DFT results

- (110)-oriented InTeS surface (Cmcm, no. 63), 11.3 Å film: r²SCAN electron work function 5.00 eV
- Co3AgCu2 (P3m1): PET-OMat-S (machine-learned potential) formation energy per atom 0.22 eV per atom
- Sr2Pb4I5Br7 (Pm): HSE (remark: doubtful: it includes the strain energy of another functional's geometry) alloy formation enthalpy from the R-3m parent compounds SrPb<sub>2</sub>Br<sub>6</sub> and SrPb<sub>2</sub>I<sub>6</sub> 7.462 meV atom⁻¹
- Cr<sub>2</sub>NiB<sub>2</sub> (P4/mbm, no. 127): MN15-L D(E) averaged from about 0.4 eV below to about 0.4 eV above E<sub>F</sub> 0.670 states/eV per atom
- Rb<sub>2</sub>CdSnTe<sub>4</sub> (I-42m, no. 121): PET-OMAD-S (machine-learned potential) bulk modulus K 16 GPa
- SrPdIn (P31m, no. 157), neutral vacant Sr site, 27-atom cell: GGA-PBEsol D(E) averaged from about 0.4 eV below to about 0.4 eV above E<sub>F</sub> 0.535 states/eV per atom
- Ba4Ta2O9 (P63/m), Mn substituting for Ta, 1 in 4: PBEsol+SOC total magnetic moment per cell 2 μ_B, maximum local spin moment 1.799 μ_B, magnitude of the largest atomic orbital magnetic moment 0.027 μ_B
- Cd2SeTe (Cm), neutral Te vacancy (site 2 of 2), 32-atom cell, from the pure elements: PET-MAD-S 1.6 (machine-learned potential) formation enthalpy 2.58 eV
- TiTaWMo (F-43m, no. 216), neutral Mo-on-W antisite, 32-atom cell, from the pure elements: r2SCAN-L (remark: doubtful: it includes the strain energy of another functional's geometry) formation enthalpy -0.25 eV
- FeB-type TiB: HSE D(E) averaged from about 0.2 eV below to about 0.2 eV above E<sub>F</sub> 0.332 states/eV per atom
- HfCrSi (Pnma, no. 62), Y incorporated on the Hf sublattice, 1 in 8: r²SCAN D(E) averaged from about 0.4 eV below to about 0.4 eV above E<sub>F</sub> 0.529 states/eV per atom
- (001)-oriented LaRhSi surface (P2<sub>1</sub>3, no. 198), 9.5 Å film: r²SCAN electron work function 3.18 eV